Relaxed structures from a DFT study of these cases:
- an O vacancy with added N near the interface of amorphous Al2O3 on amorphous InGaZnO4
- an O vacancy near the interface of amorphous Al2O3 on amorphous InGaZnO4

They can include metastable forms and reference structures, such as a clean host or a free molecule. Learned potentials proposed many of the starting structures, and made any amorphous part.

A periodic cell (Al52Ga20In20NO157Zn20, charge +3), relaxed in r2SCAN:
270
Lattice="11 0 0 0 11 0 0 0 25.6374" pbc="T T T"
O 0.288 9.909 0.226
Ga 8.288 3.671 0.297
O 7.578 9.463 0.255
In 2.582 3.926 0.52
Zn 6.896 0.23 0.623
O 5.701 7.175 0.631
Zn 3.534 0.563 0.675
Ga 5.721 5.293 1.05
In 9.438 9.062 1.008
O 9.059 5.217 1.052
In 0 6.117 1.126
In 3.602 7.49 1.07
O 1.427 7.707 1.118
O 5.901 3.179 1.212
O 3.872 5.352 1.38
Zn 10.914 2.909 1.641
O 3.347 9.863 1.633
O 0.409 0.988 1.739
O 3.099 2.189 1.719
O 9.008 2.589 1.662
Zn 1.481 9.63 1.795
O 0.956 4.436 2.213
O 5.865 0.258 2.35
O 9.701 7.481 2.464
Ga 5.75 2.075 2.614
O 8.886 10.463 2.566
O 6.48 5.604 2.802
Zn 8.493 5.779 2.844
Ga 10.425 0.315 3.099
O 4.389 7.74 3.071
Ga 2.857 2.109 3.515
Zn 8.715 2.802 3.529
O 0.464 9.737 3.463
In 4.325 9.9 3.462
O 1.142 6.757 3.692
O 4.617 2.754 3.927
Zn 5.002 4.772 3.88
Ga 10.775 7.967 3.887
O 7.058 1.951 4.004
Ga 1.426 4.92 3.965
In 7.505 10.856 4.1
In 6.146 7.387 4.241
O 9.415 4.449 4.252
Zn 2.957 7.178 4.261
O 3.029 0.458 4.375
O 10.011 1.43 4.499
O 1.648 3.03 4.518
O 6.052 9.485 4.542
O 3.246 5.241 4.57
O 8.078 7.056 4.902
O 3.029 8.915 5.098
Zn 1.534 10.114 5.066
Zn 10.828 3.223 5.348
O 6.301 4.427 5.356
Ga 5.896 2.655 5.556
O 10.689 8.251 5.668
O 0.852 4.995 5.882
In 8.356 5.192 5.871
O 8.468 10.319 5.928
O 5.143 6.901 6.032
Zn 3.625 0.761 6.218
In 2.781 4.216 6.444
O 6.927 1.566 6.613
O 4.237 2.523 6.572
In 8.813 8.305 6.648
In 9.853 0.687 6.711
Zn 0.39 6.68 6.707
O 0.787 10.82 6.67
In 3.962 8.314 6.894
O 9.938 2.769 7.011
O 4.528 10.402 7.165
Zn 5.732 5.564 7.342
O 9.524 6.374 7.363
O 1.818 7.812 7.545
O 7.468 4.649 7.636
In 6.76 10.743 7.656
O 7.168 8.707 7.838
Ga 0.902 9.445 7.899
O 2.066 3.059 8.037
O 4.102 4.786 8.035
In 7.838 2.695 8.268
O 8.56 0.658 8.535
Ga 4.091 2.886 8.591
O 10.199 9.107 8.563
In 0.189 3.24 8.78
Zn 8.462 5.656 8.967
O 4.279 8.388 8.98
O 5.954 2.593 9.113
Ga 4.075 10.294 9.064
O 2.111 9.902 9.249
O 3.702 1.122 9.312
O 0.127 1.198 9.304
O 6.042 6.19 9.304
O 9.268 3.825 9.512
Zn 2.35 7.823 9.557
In 6.388 8.235 9.719
O 5.873 10.443 9.686
Zn 1.878 0.763 9.89
Ga 4.646 5.339 10.145
Ga 10.049 7.992 10.072
In 9.693 0.144 10.297
O 0.607 7.1 10.347
O 8.419 7.11 10.258
O 3.909 3.64 10.406
Zn 5.451 1.512 10.57
O 3.223 6.501 10.704
O 0.716 3.909 10.901
O 7.772 0.635 11.283
O 9.912 9.375 11.332
N 7.621 1.856 11.434
Ga 2.465 3.231 11.476
In 9.546 3.189 11.507
O 2.176 1.461 11.68
In 1.392 5.854 11.82
O 3.399 9.301 11.838
O 5.47 5.893 11.933
Zn 7.553 6.247 11.944
Ga 4.297 7.499 11.957
O 5.932 8.491 11.967
O 10.254 1.258 12.22
O 4.992 1.168 12.367
Zn 5.013 10.287 12.423
O 8.438 4.612 12.488
O 2.674 4.449 12.806
Ga 0.948 1.129 12.971
Ga 9.809 8.836 13.078
O 8.31 7.715 13.205
Zn 4.446 4.876 13.345
Ga 2.27 9.029 13.282
O 3.223 7.238 13.419
O 0.55 8.089 13.362
O 0.2 5.487 13.552
Ga 5.951 1.969 13.661
O 7.821 2.102 13.821
Ga 6.722 8.419 13.794
O 5.956 3.794 13.863
O 1.413 10.634 13.877
Al 7.794 4.019 14.038
O 6.285 10.17 14.085
O 0.821 2.479 14.204
Al 0.023 4.017 14.441
O 9.537 9.936 14.527
Al 0.532 6.842 14.647
In 9.243 1.01 14.877
O 9.377 3.721 14.964
O 7.465 5.542 15.012
O 3.065 9.145 15.04
O 5.714 7.571 15.192
O 4.154 5.636 15.312
Al 3.622 7.43 15.27
O 5.365 1.432 15.386
O 1.952 6.635 15.601
Al 1.914 10.344 15.643
O 10.152 7.176 15.651
Al 6.171 10.889 15.693
O 3.073 3.303 15.784
Al 5.842 5.664 15.808
O 0.74 4.229 16.049
Al 9.793 8.945 16.038
Al 1.4 2.45 16.058
Al 2.541 4.976 16.052
Al 8.566 6.444 16.121
O 2.206 0.927 16.247
O 7.825 0.205 16.282
O 8.144 8.247 16.306
O 10.506 1.827 16.433
Al 4.594 2.692 16.417
O 0.428 9.607 16.366
O 5.724 4.064 16.746
Al 9.637 3.415 16.786
O 5.481 9.705 16.785
Al 6.487 8.201 16.927
O 8.867 5.046 17.221
O 7.988 2.706 17.305
O 6.683 6.366 17.332
O 3.916 7.604 17.251
O 2.694 10.102 17.643
Al 7.212 4.25 17.669
Al 7.856 1.044 17.845
O 2.53 5.154 17.823
Al 4.153 9.247 17.846
O 4.26 1.872 17.925
O 1.508 2.527 18.025
Al 2.604 0.985 18.131
Al 0.953 9.524 18.084
Al 2.729 6.813 18.339
O 10.277 3.428 18.514
O 1.359 7.879 18.526
Al 1.166 4.256 18.634
O 10.178 9.04 18.575
O 6.427 0.456 18.664
Al 10.884 1.731 18.712
O 6.729 8.459 18.704
O 0.869 0.159 18.825
O 9.319 0.752 18.773
O 0.1 5.674 18.854
Al 9.437 4.994 19.223
Al 7.193 6.755 19.156
O 8.933 6.781 19.3
Al 10.691 7.373 19.26
O 7.433 4.697 19.355
Al 5.067 1.455 19.49
O 4.526 9.287 19.624
Al 9.466 10.234 19.678
Al 6.353 9.911 19.812
O 3.302 0.818 19.885
O 3.443 6.692 19.947
O 1.88 4.198 20.334
O 5.931 6.35 20.343
O 5.951 2.756 20.449
O 0.459 1.871 20.463
O 7.972 10.134 20.516
Al 0.98 0.147 20.729
Al 4.829 7.718 20.743
Al 6.127 4.585 20.802
O 2.044 9.693 20.834
O 5.535 0.302 20.901
O 9.761 4.671 20.948
O 0.101 7.413 20.988
Al 3.734 10.402 20.963
Al 2.943 5.432 21.069
O 10.438 10.336 21.094
Al 1.308 2.963 21.487
O 6.19 8.738 21.455
O 4.371 4.543 21.655
Al 6.575 1.625 21.813
Al 0.056 5.733 21.822
Al 1.652 8.121 21.766
O 3.611 8.222 22.003
Al 7.58 9.579 22.147
O 8.246 2.306 22.226
O 1.825 6.243 22.165
O 7.178 4.823 22.305
Al 8.852 4.143 22.384
O 1.005 0.424 22.541
O 2.696 2.428 22.512
O 0.448 3.947 22.638
O 3.846 10.886 22.774
Al 4.137 3.346 22.941
Al 10.605 10.207 22.878
O 6.993 0.082 23.015
O 9.054 9.044 23.002
O 5.599 2.363 23.139
O 9.803 5.89 23.115
Al 2.466 0.829 23.314
O 0.764 8.817 23.265
O 5.035 6.422 23.607
Al 4.166 7.901 23.627
Al 6.586 5.736 23.71
Al 5.342 10.819 23.731
Al 8.687 1.673 23.839
Al 9.296 7.424 23.759
O 9.994 0.504 24.187
O 9.301 3.495 24.189
O 7.6 7.129 24.213
O 5.39 9.113 24.236
Al 0.083 3.938 24.327
O 4.064 3.453 24.718
O 2.861 8.064 24.772
O 2.137 0.568 24.984
Al 5.717 2.626 25.032
Al 1.071 8.38 24.992
O 6.688 4.573 25.103
O 5.184 0.792 25.234
O 7.501 1.92 25.168
O 1.04 5.126 25.207
O 10.297 7.638 25.22
Al 6.576 8.208 25.191
O 0.54 2.589 25.375
Al 0.425 0.755 25.498

A periodic cell (Al52Ga20In20NO157Zn20, charge +5), relaxed in r2SCAN:
270
Lattice="11 0 0 0 11 0 0 0 25.6374" pbc="T T T"
O 0.271 9.911 0.209
Ga 8.278 3.676 0.28
O 7.548 9.459 0.258
In 2.571 3.921 0.512
Zn 6.89 0.239 0.583
O 5.662 7.168 0.611
Zn 3.52 0.564 0.655
Ga 5.703 5.288 1.023
In 9.423 9.061 0.965
O 9.045 5.22 1.05
In 10.989 6.114 1.122
In 3.568 7.469 1.06
O 1.405 7.712 1.128
O 5.894 3.191 1.196
O 3.86 5.333 1.409
O 9.019 2.581 1.625
Zn 10.919 2.922 1.625
O 3.332 9.873 1.619
O 0.431 0.998 1.721
O 3.125 2.19 1.719
Zn 1.468 9.649 1.768
O 0.962 4.439 2.227
O 5.851 0.265 2.331
O 9.702 7.5 2.443
O 8.886 10.477 2.508
Ga 5.697 2.086 2.585
O 6.458 5.61 2.774
Zn 8.471 5.831 2.813
Ga 10.416 0.324 3.047
O 4.33 7.739 3.058
In 4.282 9.899 3.447
Ga 2.831 2.116 3.504
Zn 8.686 2.826 3.47
O 0.464 9.762 3.452
O 1.121 6.752 3.73
Zn 4.959 4.775 3.818
O 4.597 2.763 3.932
Ga 10.783 7.997 3.852
O 7.037 1.973 3.961
Ga 1.44 4.923 3.978
In 7.431 10.851 3.953
O 9.429 4.44 4.229
In 6.102 7.374 4.166
Zn 2.925 7.194 4.273
O 3.013 0.474 4.381
O 10.021 1.458 4.441
O 1.658 3.043 4.543
O 6.019 9.47 4.504
O 3.248 5.262 4.609
O 8.054 7.037 4.79
O 3 8.934 5.109
Zn 1.514 10.15 5.067
Zn 10.816 3.271 5.298
O 6.279 4.474 5.322
Ga 5.919 2.689 5.51
O 10.672 8.297 5.642
In 8.351 5.193 5.814
O 8.394 10.324 5.798
O 0.87 5 5.938
O 5.181 6.956 6.02
Zn 3.666 0.814 6.18
In 9.802 0.704 6.503
In 2.812 4.222 6.478
In 8.733 8.296 6.458
O 6.963 1.631 6.582
O 4.295 2.555 6.603
Zn 0.37 6.716 6.673
O 0.73 10.838 6.671
In 3.974 8.347 6.865
O 9.941 2.766 6.97
O 4.571 10.444 7.128
Zn 5.763 5.562 7.239
O 9.476 6.445 7.283
In 6.787 10.759 7.515
O 7.486 4.658 7.591
O 1.798 7.839 7.564
O 7.256 8.752 7.817
Ga 0.927 9.488 7.907
O 2.144 3.055 8.081
O 4.19 4.814 8.066
In 7.91 2.731 8.23
O 8.606 0.668 8.376
Ga 4.236 2.89 8.614
In 0.218 3.222 8.66
O 10.296 9.204 8.766
Zn 8.411 5.791 8.883
O 4.336 8.422 8.943
Ga 4.135 10.323 9.019
O 6.079 2.603 9.166
O 2.188 9.956 9.215
O 6.183 6.245 9.287
O 3.804 1.143 9.355
O 0.194 1.28 9.435
O 9.373 3.979 9.439
Zn 2.395 7.851 9.536
O 5.96 10.455 9.627
In 6.447 8.293 9.679
Zn 1.962 0.821 9.841
In 9.733 10.987 9.985
Ga 4.737 5.392 10.051
Ga 10.153 8.034 10.249
O 8.545 7.112 10.329
O 4.035 3.698 10.399
Zn 5.679 1.335 10.499
O 0.734 7.204 10.529
O 3.353 6.561 10.656
O 0.907 4.181 10.778
O 7.936 0.816 11.145
Ga 2.545 3.381 11.369
In 9.947 4.147 11.415
O 9.949 9.497 11.444
N 8.351 1.904 11.579
O 2.185 1.613 11.656
O 9.629 1.931 11.696
O 5.521 5.926 11.942
Ga 4.394 7.534 11.946
O 3.469 9.339 11.9
In 1.678 6.058 12.009
Zn 7.51 6.372 11.981
O 6.017 8.518 11.988
O 5.204 1.165 12.327
O 8.406 4.719 12.522
Zn 5.085 10.289 12.49
O 2.744 4.412 12.853
Ga 9.829 8.909 13.178
Ga 1.598 1.23 13.259
Zn 4.549 4.828 13.308
O 3.184 7.194 13.334
O 8.356 7.756 13.272
Ga 2.305 8.998 13.299
O 0.561 8.104 13.434
O 0.196 5.464 13.519
Ga 6.031 1.917 13.739
O 6.02 3.743 13.844
Ga 6.772 8.431 13.884
O 1.492 10.614 13.917
O 7.879 2.056 13.972
Al 7.83 4 14.064
O 0.69 2.42 14.197
O 6.313 10.179 14.151
Al 0.02 4.017 14.474
Al 0.492 6.831 14.691
O 9.569 9.942 14.671
O 9.391 3.767 15.015
O 7.455 5.526 15.031
O 3.119 9.096 15.029
In 9.227 0.966 15.091
O 5.696 7.553 15.2
O 4.163 5.607 15.29
Al 3.64 7.39 15.295
O 5.334 1.4 15.416
O 1.961 6.6 15.555
O 10.152 7.141 15.739
Al 1.996 10.275 15.736
O 3.06 3.269 15.779
Al 5.839 5.644 15.828
Al 6.154 10.871 15.771
O 0.769 4.222 16.044
Al 2.556 4.955 16.049
Al 8.546 6.423 16.149
O 2.186 0.921 16.218
Al 1.379 2.454 16.161
Al 9.812 8.909 16.222
O 8.12 8.22 16.311
O 7.789 0.163 16.4
Al 4.576 2.672 16.447
O 0.495 9.543 16.372
O 10.516 1.851 16.516
Al 9.603 3.427 16.837
O 5.708 4.041 16.756
O 5.457 9.664 16.811
Al 6.48 8.177 16.964
O 7.968 2.692 17.34
O 8.834 5.035 17.261
O 3.883 7.575 17.262
O 6.654 6.345 17.354
O 2.71 10.096 17.615
Al 7.18 4.238 17.706
O 2.518 5.14 17.821
Al 7.81 1.048 17.934
Al 4.149 9.207 17.883
O 4.234 1.859 17.95
O 1.512 2.522 18.05
Al 0.968 9.512 18.099
Al 2.597 0.975 18.168
Al 2.711 6.789 18.369
O 10.274 3.429 18.54
O 1.346 7.874 18.55
O 10.125 9.033 18.455
O 6.372 0.437 18.694
Al 10.862 1.725 18.73
Al 1.155 4.257 18.661
O 6.714 8.441 18.728
O 0.865 0.151 18.805
O 9.305 0.744 18.797
O 0.083 5.671 18.836
Al 9.42 4.994 19.243
Al 7.175 6.739 19.191
O 8.918 6.784 19.305
Al 10.674 7.355 19.255
O 7.418 4.692 19.382
Al 5.031 1.435 19.531
O 4.505 9.261 19.643
Al 9.441 10.203 19.661
Al 6.325 9.89 19.846
O 3.277 0.784 19.905
O 3.427 6.678 19.969
O 1.861 4.195 20.345
O 5.909 6.334 20.362
O 0.45 1.855 20.462
O 5.935 2.74 20.452
O 7.958 10.121 20.517
Al 0.97 0.132 20.725
Al 6.103 4.568 20.822
Al 4.817 7.697 20.774
O 2.016 9.67 20.807
O 5.511 0.283 20.93
O 9.752 4.669 20.955
O 0.078 7.404 20.978
Al 3.709 10.355 20.996
Al 2.926 5.421 21.094
O 10.438 10.289 21.058
Al 1.286 2.954 21.494
O 6.181 8.726 21.463
O 4.352 4.524 21.66
Al 6.567 1.615 21.822
Al 0.041 5.73 21.834
Al 1.626 8.115 21.763
O 3.592 8.256 22.002
O 8.234 2.304 22.221
O 1.807 6.251 22.172
Al 7.567 9.574 22.159
O 7.161 4.816 22.308
Al 8.835 4.143 22.389
O 0.983 0.407 22.527
O 2.674 2.416 22.511
O 0.441 3.952 22.638
O 3.817 10.876 22.784
Al 4.116 3.328 22.943
Al 10.587 10.193 22.863
O 6.985 0.078 23.022
O 9.045 9.04 22.999
O 5.579 2.35 23.137
O 9.784 5.882 23.118
Al 2.44 0.82 23.309
O 0.749 8.811 23.255
O 5.016 6.438 23.564
Al 4.144 7.914 23.627
Al 6.564 5.745 23.697
Al 5.323 10.826 23.727
Al 8.679 1.671 23.833
Al 9.276 7.418 23.756
O 9.983 0.503 24.175
O 9.292 3.493 24.185
O 7.578 7.136 24.207
O 5.366 9.121 24.236
Al 0.072 3.945 24.326
O 4.054 3.459 24.716
O 2.836 8.052 24.77
O 2.119 0.566 24.977
Al 5.707 2.63 25.02
Al 1.051 8.375 24.983
O 6.673 4.579 25.087
O 5.171 0.799 25.231
O 7.488 1.925 25.157
O 1.031 5.13 25.21
O 10.286 7.63 25.209
Al 6.548 8.21 25.186
O 0.541 2.595 25.364
Al 0.41 0.76 25.481

A periodic cell (Al52Ga20In20NO157Zn20, charge +5), relaxed in HSE06:
270
Lattice="11 0 0 0 11 0 0 0 25.6374" pbc="T T T"
O 0.25 9.898 0.198
Ga 8.272 3.672 0.285
O 7.564 9.451 0.256
In 2.587 3.945 0.513
Zn 6.868 0.221 0.575
Zn 3.498 0.594 0.647
O 5.668 7.185 0.59
O 9.062 5.211 1.035
Ga 5.707 5.314 1.03
In 3.584 7.496 1.037
In 9.422 9.038 0.982
In 10.996 6.106 1.09
O 1.414 7.704 1.093
O 5.905 3.186 1.208
O 3.863 5.371 1.357
Zn 10.919 2.913 1.604
O 3.342 9.895 1.622
O 0.393 0.981 1.7
O 3.08 2.215 1.711
O 9.001 2.604 1.655
Zn 1.477 9.649 1.738
O 0.952 4.455 2.217
O 5.9 0.276 2.344
O 9.726 7.479 2.444
Ga 5.785 2.087 2.612
O 8.918 10.42 2.572
O 6.473 5.63 2.783
Zn 8.498 5.789 2.811
O 4.383 7.762 3.035
Ga 10.442 0.304 3.067
O 0.507 9.752 3.444
In 4.331 9.912 3.425
Ga 2.89 2.134 3.507
Zn 8.735 2.792 3.521
O 1.17 6.771 3.714
Ga 10.814 7.992 3.84
O 4.654 2.765 3.923
Zn 5.035 4.761 3.877
O 7.074 1.937 4.029
Ga 1.476 4.94 3.956
In 7.492 10.835 4.015
Zn 2.974 7.21 4.237
In 6.126 7.389 4.197
O 9.428 4.44 4.259
O 3.077 0.485 4.374
O 10.052 1.43 4.467
O 1.698 3.065 4.518
O 6.06 9.475 4.484
O 3.294 5.272 4.585
O 8.052 7.054 4.865
Zn 1.568 10.149 5.049
O 3.06 8.94 5.1
Zn 10.867 3.267 5.306
O 6.348 4.453 5.365
Ga 5.977 2.679 5.563
O 10.663 8.281 5.62
In 8.386 5.211 5.848
O 0.918 5.025 5.901
O 8.431 10.358 5.906
O 5.211 6.954 6.047
Zn 3.737 0.813 6.176
In 2.858 4.265 6.446
In 8.768 8.301 6.507
In 9.856 0.715 6.603
O 4.327 2.572 6.589
O 0.758 10.817 6.643
O 7.001 1.636 6.676
Zn 0.421 6.74 6.658
In 3.997 8.352 6.863
O 9.992 2.764 6.976
O 4.634 10.436 7.122
Zn 5.819 5.602 7.329
O 9.546 6.448 7.31
O 7.557 4.691 7.645
O 1.83 7.876 7.563
In 6.861 10.77 7.616
O 7.298 8.761 7.875
Ga 0.96 9.526 7.93
O 2.175 3.137 8.043
O 4.207 4.839 8.064
In 7.899 2.745 8.3
O 8.614 0.713 8.588
Ga 4.199 2.94 8.602
In 0.27 3.209 8.657
O 10.34 9.268 8.788
Zn 8.564 5.75 8.925
O 4.362 8.428 8.936
Ga 4.157 10.331 8.984
O 6.059 2.697 9.205
O 2.242 9.964 9.217
O 0.29 1.224 9.254
O 3.821 1.164 9.292
O 6.163 6.24 9.372
O 9.395 3.828 9.501
Zn 2.413 7.858 9.552
In 6.428 8.288 9.696
O 5.957 10.489 9.659
Zn 2.013 0.805 9.909
Ga 4.708 5.374 10.086
In 9.858 0.106 10.155
Ga 10.183 8.06 10.215
O 8.568 7.141 10.293
O 3.979 3.692 10.414
Zn 5.563 1.388 10.451
O 0.741 7.187 10.508
O 3.328 6.534 10.681
O 0.87 4.06 10.874
Ga 2.545 3.29 11.462
In 9.918 3.492 11.462
O 10.053 9.477 11.452
O 2.215 1.527 11.709
Zn 7.574 6.317 11.866
O 3.34 9.3 11.887
O 10.282 1.478 11.964
In 1.558 5.946 11.963
O 5.536 5.935 12.001
Ga 4.315 7.52 11.964
O 5.903 8.544 11.963
O 8.02 10.979 12.065
N 7.779 1.119 12.233
O 5.116 1.169 12.285
O 8.467 4.587 12.404
Zn 4.885 10.293 12.498
Ga 0.903 1.161 12.903
O 2.754 4.432 12.857
O 8.267 7.772 13.202
Ga 9.775 8.874 13.164
Zn 4.529 4.917 13.346
Ga 2.16 9.002 13.271
O 3.137 7.194 13.364
O 0.476 8.041 13.446
O 7.781 1.51 13.529
O 0.135 5.408 13.582
Ga 5.774 1.977 13.715
O 6.112 3.729 13.828
Ga 6.672 8.44 13.799
O 1.317 10.643 13.826
Al 7.813 4.253 13.992
O 6.131 10.162 14.136
O 0.722 2.422 14.217
Al 10.907 3.937 14.467
Al 0.425 6.778 14.703
O 9.522 9.879 14.681
O 9.208 3.494 14.876
O 7.444 5.644 15.003
O 2.996 9.126 14.994
In 9.27 0.873 15.085
O 5.665 7.582 15.202
O 4.137 5.624 15.285
Al 3.555 7.417 15.259
O 5.289 1.464 15.409
O 1.904 6.583 15.564
Al 1.87 10.346 15.6
Al 6.068 10.888 15.732
O 3.008 3.299 15.79
Al 5.806 5.724 15.839
O 10.107 7.129 15.776
Al 2.497 4.965 16.039
Al 1.351 2.427 16.087
O 0.598 4.173 16.067
O 2.178 0.912 16.236
Al 8.485 6.479 16.238
Al 9.807 8.888 16.25
O 7.706 0.247 16.307
O 8.105 8.274 16.357
O 0.454 9.587 16.368
O 10.472 1.802 16.483
Al 4.522 2.727 16.481
O 5.692 4.084 16.727
Al 9.587 3.376 16.822
O 5.418 9.695 16.812
Al 6.452 8.226 16.951
O 8.805 4.981 17.171
O 3.85 7.582 17.235
O 7.935 2.671 17.337
O 6.686 6.377 17.32
Al 7.17 4.213 17.681
O 2.686 10.104 17.658
O 2.474 5.134 17.801
Al 7.775 1.03 17.907
Al 4.112 9.21 17.88
O 4.211 1.884 17.96
O 1.464 2.505 18.023
Al 0.977 9.515 18.079
Al 2.568 0.961 18.151
Al 2.688 6.783 18.347
O 10.114 9.016 18.434
O 10.22 3.396 18.535
O 1.318 7.857 18.512
Al 1.128 4.229 18.643
O 6.347 0.428 18.68
O 9.277 0.711 18.75
Al 10.839 1.706 18.736
O 6.664 8.432 18.721
O 0.826 0.139 18.813
O 0.055 5.638 18.825
Al 9.397 4.968 19.231
Al 7.153 6.735 19.173
O 8.901 6.762 19.214
Al 10.662 7.335 19.22
O 7.397 4.697 19.346
Al 5.01 1.429 19.532
O 4.484 9.257 19.64
Al 9.434 10.187 19.64
Al 6.3 9.886 19.842
O 3.262 0.78 19.895
O 3.417 6.663 19.94
O 1.849 4.18 20.324
O 5.896 6.327 20.348
O 5.92 2.742 20.447
O 0.433 1.849 20.459
O 7.945 10.097 20.487
Al 0.948 0.122 20.718
Al 6.081 4.566 20.825
Al 4.802 7.695 20.758
O 1.994 9.66 20.797
O 5.5 0.285 20.92
O 9.714 4.676 20.944
O 0.051 7.395 20.944
Al 3.683 10.346 20.983
O 10.412 10.29 21.048
Al 2.907 5.414 21.072
O 6.165 8.727 21.445
Al 1.274 2.95 21.484
O 4.329 4.518 21.658
Al 1.599 8.107 21.744
Al 6.556 1.619 21.816
Al 0.015 5.728 21.81
O 3.575 8.246 21.982
O 1.78 6.247 22.134
Al 7.552 9.576 22.137
O 8.216 2.314 22.216
O 7.139 4.818 22.307
Al 8.817 4.153 22.392
O 0.969 0.392 22.514
O 2.651 2.415 22.515
O 0.415 3.951 22.615
O 3.802 10.874 22.769
Al 4.102 3.318 22.943
Al 10.565 10.187 22.852
O 6.976 0.083 22.996
O 9.025 9.037 22.98
O 5.561 2.334 23.133
O 9.766 5.889 23.096
O 0.722 8.794 23.238
Al 2.42 0.811 23.299
O 5.015 6.46 23.548
Al 4.145 7.935 23.608
Al 6.551 5.75 23.702
Al 9.27 7.422 23.745
Al 5.315 10.847 23.704
Al 8.669 1.681 23.823
O 9.963 0.496 24.15
O 9.277 3.501 24.172
O 7.575 7.137 24.195
O 5.376 9.138 24.212
Al 0.064 3.922 24.308
O 4.051 3.451 24.713
O 2.839 8.079 24.752
O 2.097 0.556 24.964
Al 5.703 2.63 25.028
Al 1.045 8.377 24.968
O 6.662 4.589 25.097
O 5.165 0.798 25.223
O 7.485 1.93 25.15
O 1.032 5.091 25.198
O 10.28 7.625 25.2
Al 6.553 8.221 25.164
O 0.494 2.569 25.342
Al 0.385 0.746 25.466
